DFT results

tetragonal Zr2CuAu3In2 (P-4m2), (1 1 2) surface plane
functional: DFT-r2SCAN
E_surf: 1.19 J/m^2

B2 CoGa, (2 2 1) surface plane
functional: DFT-r2SCAN
E_surf: 1.84 J/m^2

Sc3CrO6 (R-3), (11-23) surface
functional: DFT-r2SCAN
E_surf: 1.51 J/m^2

tetragonal LiTa3Ru4 (I4/mmm), (0 0 1) surface plane
functional: DFT-r2SCAN
E_surf: 2.67 J/m^2

PbFCl-type LaSF, (2 1 1) surface plane
functional: DFT-r2SCAN
E_surf: 0.80 J/m^2

cubic Pt7Zn (Fm-3m), (1 1 1) surface plane
functional: DFT-r2SCAN
E_surf: 1.64 J/m^2

MgUHf22O24N16 (Pm), (021) surface
functional: DFT-r2SCAN
E_surf: 1.20 J/m^2

monoclinic Co3NiGe4 (Pm), (1 0 1) surface plane
functional: DFT-r2SCAN
E_surf: 1.72 J/m^2